freestanding GaN thin film with (0001) orientation and 7 cation layers derived from the wurtzite structure (P63mc), 2 × 2, OH⁻ and H⁺ adsorbed on the positive and negative faces respectively, 3 of each per cell, 1 In for Ga per 35 Å² cell in the outermost cation layer on the negative side
functional: r²SCAN+rVV10
remark: not checked against measurements
average bond-vector distortion on doping, cation layer 1 counted from the P⁺ face: 0.00 Å
average bond-vector distortion on doping, cation layer 2 counted from the P⁺ face: 0.00 Å
average bond-vector distortion on doping, cation layer 3 counted from the P⁺ face: 0.00 Å
average bond-vector distortion on doping, cation layer 4 counted from the P⁺ face: 0.00 Å
average bond-vector distortion on doping, cation layer 5 counted from the P⁺ face: 0.01 Å
average bond-vector distortion on doping, cation layer 6 counted from the P⁺ face: 0.03 Å

freestanding (001)-oriented monoclinic ZrO2 (P21/c) thin film with a thickness of 6 cation layers, 2×1 in-plane supercell, bare slab, 2 Gd replacing Zr plus 1 O vacancy in a 54 Å² cell, dopants in the topmost cation layer
functional: r²SCAN+rVV10
remark: not checked against measurements
mean change on doping in the bond vectors of cation layer 1, counted from the face near the dopants: 0.67 Å
mean change on doping in the bond vectors of cation layer 2, counted from the face near the dopants: 0.30 Å
mean change on doping in the bond vectors of cation layer 3, counted from the face near the dopants: 0.14 Å
mean change on doping in the bond vectors of cation layer 4, counted from the face near the dopants: 0.07 Å
mean change on doping in the bond vectors of cation layer 5, counted from the face near the dopants: 0.05 Å
mean change on doping in the bond vectors of cation layer 6, counted from the face near the dopants: 0.04 Å

free-standing (111) slab of polar orthorhombic (Pca21) HfO2 with 6 cation layers, bulk P ∥ c, 1×2 cell, 2 × [OH⁻(ads) on the +P face, H⁺(ads) on the −P face] + 2 Al_Hf + 1 V_O per 90 Å² cell, central layers doped
functional: r²SCAN+rVV10
remark: not checked against measurements
average bond-vector distortion on doping, cation layer 1 counted from the P⁺ face: 0.04 Å
average bond-vector distortion on doping, cation layer 2 counted from the P⁺ face: 0.13 Å
average bond-vector distortion on doping, cation layer 3 counted from the P⁺ face: 0.28 Å
average bond-vector distortion on doping, cation layer 4 counted from the P⁺ face: 0.07 Å
average bond-vector distortion on doping, cation layer 5 counted from the P⁺ face: 0.02 Å
average bond-vector distortion on doping, cation layer 6 counted from the P⁺ face: 0.01 Å

T-phase (P42/nmc) ZrO2 (101) film with 6 layers of metal ions and vacuum on both sides, Miller indices referred to a 3.6 × 3.6 × 5.2 Å cell, clean surfaces, 2 In substituting for Zr and 1 O vacancy per 45 Å² cell, dopants in the central layers
functional: r²SCAN+rVV10
remark: not checked against measurements; the doped film is only metastable
layer-resolved mean bond-vector change on doping, cation layer 1 from either surface, face-averaged: 0.21 Å
layer-resolved mean bond-vector change on doping, cation layer 2 from either surface, face-averaged: 0.28 Å
layer-resolved mean bond-vector change on doping, cation layer 3 from either surface, face-averaged: 0.23 Å